Q: What does HSE06 give for Cu6TaTe8V in P-4m2?
A: The calculated largest energy gap near the Fermi level is 1.433 eV and the calculated HOMO-LUMO gap is 1.433 eV.

Q: What does r2SCAN+rVV10 give for a neutral Sb-on-In antisite (site 5 of 5) in In5Al3As6Sb2 in P1 (32-atom cell, from the pure elements) (remark: doubtful: it includes the strain energy of another functional's geometry)?
A: The E_form is 2.11 eV.

Q: What does PBEsol give for Sn substituting for In in Fe2InLa2 in P4/mbm (1 out of 6)?
A: The near-Fermi-level density of states (DOS, window half-width ≈ 0.4 eV) is 1.031 states/eV per atom, the spin polarization ratio near the Fermi energy is -28.16 %, the total magnetization of the cell is 18.82 μ_B and the maximum local spin moment is 1.870 μ_B.

Q: What does MACE-MPA-0 (machine-learned potential) give for O4SiSr2 in Fddd?
A: The K_0 is 84 GPa.

Task: estimate the r2SCAN+D3(BJ) result for a neutral As-on-P antisite defect in ordered GaP0.25As0.5Sb0.25 in Amm2 (vs. pure elements, 32 atoms/cell).
Answer: E_form 0.00 eV

Q: What does PBEsol give for Al2InZr(100) surface in I-4m2 (slab thickness = 8.0 Å)?
A: The surface energy per unit area is 1.68 J m⁻².

Q: What does PBEsol give for P substituting for Bi in Ga2SbBi in P-4m2 (1 in 8)?
A: The substitution energy is -0.58 eV.

Task: estimate the PBEsol result for a neutral Ba vacancy in BaMg4Pd in Pmma (periodic cell with 24 atoms).
Answer: near-Fermi-level density of states (DOS, window half-width ≈ 0.4 eV) 0.576 states/eV per atom

Task: estimate the PBEsol result for Te substituting for As (next to 1 Al and 3 Ga) in ordered Ga0.5Al0.5As0.25Sb0.75 in Pm (1 out of 4) (remark: doubtful).
Answer: substitution energy 0.49 eV

Q: What does rVV10 give for Y substituting for Hf in HfTe6TiZr in P3m1 (1 out of 4)?
A: The near-Fermi-level density of states (DOS, window half-width ≈ 0.4 eV) is 0.403 states/eV per atom.

Task: estimate the HSE06 result for Au3In2Sb in Cmcm.
Answer: calculated energy gap 0.00 eV

Q: What does SCAN+rVV10 give for C substituting for N in HNRa in I4mm (1 out of 8)?
A: The total magnetization of the cell is 1 μ_B and the maximum local spin moment is 0.399 μ_B.